| compound | symmetry | system | method | remark | result |
|---|---|---|---|---|---|
| BeAl2O4 | Fd-3m | (100) surface | r2SCAN | - | ionization potential (IP) 6.95 eV |
| rhombohedral HfNiS₃ | R3c, No. 161 | - | r²SCAN+rVV10 | - | highest magnetic moment on any atom 1.33 Bohr magnetons; magnetic polarization J 0.00 T; energy by which FM order is favored over the best competing order -92 meV per magnetic atom |
| monoclinic B₃O₃N | Cm, No. 8 | - | diffusion Monte Carlo on cohesion (with LDA's fixed nodes) | - | atomisation energy per atom calculated with diffusion QMC 6.68 eV atom⁻¹ |
| tetragonal AlIr₄Fe₂Mg | P4mm, No. 99 | - | r2SCAN | - | highest magnetic moment on any atom 3.40 Bohr magnetons; magnetic polarization J 0.00 T; modulus of the electron spin polarization P(E_F) 0.00 %; energy by which FM order is favored over the best competing order -33 meV per magnetic atom |
| hexagonal Cu₄Nb | P6₃/mmc, No. 194 | - | r2SCAN | - | density 8.76 g cm⁻³; E_hull (compound itself excluded from the hull) 211 meV atom⁻¹; crystal binding energy relative to isolated atoms 4.20 eV atom⁻¹; electronic density of states at the Fermi level N(E_F) 0.55 per eV per atom |
| orthorhombic VAg₃O₄ | Pna2₁, No. 33 | - | HSEsol | - | net spin moment 0.00 μB/atom |
| cubic AlPO₄ | I4̄3m, No. 217 | - | DD-r²SCANH | - | energy by which the lowest direct gap exceeds the band gap with the DD-r2SCANH functional 0.00 eV |
| hexagonal Hg₃BiSe₄I(112̄0) surface | P6₃mc, No. 186 | - | r2SCAN | - | surface energy per unit area 0.30 J m⁻² |
| cubic Ti₄Pd₃CaO₁₂ | Im3̄, No. 204 | - | HSE06 | - | theoretical direct gap E_g^dir 2.14 eV; theoretical band gap including spin-orbit coupling 2.12 eV |
| TlFeO3 | R3c | - | r²SCAN+U | - | net spin moment 0.00 μB/atom |
| cubic Nb₄P₃(100) surface | I4̄3d, No. 220 | - | r2SCAN | - | surface energy per unit area 1.62 J m⁻² |
| monoclinic Y₂SrTe₄ | C2/m, No. 12 | - | diffusion Monte Carlo on cohesion (with LDA's fixed nodes, against r²SCAN+rVV10) | - | cohesive energy correction ΔE_coh from diffusion quantum Monte Carlo 0.03 eV atom⁻¹ |
| TiMnB4 | Pbam | double counting: fixed, bands: r2scan, kelvin: 600 | r²SCAN+DMFT at 600 K with a fixed double counting, paramagnetic | - | energy gap from paramagnetic DMFT 0.0 eV; m*/m_band (DMFT) 1.40; Sommerfeld parameter γ per f.u. in dynamical mean-field theory (DMFT) 6.7 mJ/(mol K²); long-lived local magnetic moment (DMFT) 0.41 Bohr magnetons; maximum root-mean-square z component of the instantaneous local moment in DMFT 1.88 Bohr magnetons |
| monoclinic CaCSbF | P2₁/c, No. 14 | - | r2SCAN | - | net spin moment 0.00 μB/atom |
| LaAl4Si3 | P21/m | - | the learned potential PET-MAD, at its own relaxed structure and not DFT's | - | V_0 (MLIP-relaxed structure) 20.50 Å³/atom; ML-potential energy of formation for structures optimised with the same potential -0.188 eV atom⁻¹; energy relative to competing phases from a machine-learning potential at its own optimized geometries 104 meV atom⁻¹ |
| monoclinic ReV₈Ge | P2/m, No. 10 | - | PBEsol | - | E_form -0.20 eV atom⁻¹ |
| orthorhombic ZnK₂Si | Cmcm, No. 63 | - | AFQMC on cohesion (against r²SCAN) | - | auxiliary-field quantum Monte Carlo correction to the cohesive energy -0.07 eV atom⁻¹ |
| orthorhombic WSnO₄ | Pnna, No. 52 | - | HSE06 | - | net spin moment 0.00 μB/atom |
| orthorhombic Cu₄Y₄O₉ | Pmm2, No. 25 | - | r²SCAN+U | - | E_form -2.56 eV atom⁻¹ |
| monoclinic BiCdAuPt₃Th₄ | Pm, No. 6 | - | r2SCAN | - | bulk elastic modulus 113 GPa |
| monoclinic RuNiBa₂Te₆ | P2₁, No. 4 | - | r2SCAN | the magnetic order is undecided | net spin moment 0.01 μB/atom |
| trigonal TiGaN₂ | P3m1, No. 156 | - | r2SCAN | - | mean atomic volume 10.5 Å³/atom |
| triclinic Ti₂Pd₃Mg₂O₁₂ | P1̄, No. 2 | - | r²SCAN+U | - | modulus of elasticity in shear 63 GPa; elastic modulus (E) 159 GPa |
| triclinic SnIn₂O₅ | P1̄, No. 2 | - | r²SCAN+rVV10 | - | E_form -1.88 eV atom⁻¹ |